Simulation summary

Task: estimate the AM05 result for BaSrGa in F-43m, cubic.
Answer: volume 40.8 Å³ per atom